Ru(C$_{2}$H$_{5}$)Cl(CO)$_{3}$(a) → Ru(C$_{2}$H$_{4}$)Cl(CO)$_{3}$(a) + H(a) on the Ru(0001) facet was studied in r2SCAN+rVV10//rev-vdW-DF2 (remark: this method puts whole depositions too far uphill; a ligand is bound by another atom than usual), where its reaction energy (each species adsorbed separately) equals -0.78 eV.
Within RPBE//rev-vdW-DF2, the reaction Al(N(CH3)2)(CH3)* → Al(CH3)* + N(CH3)2* on Mo(111) (remark: this method puts whole depositions too far uphill) is found to have a reaction energy (each species adsorbed separately) of 0.21 eV.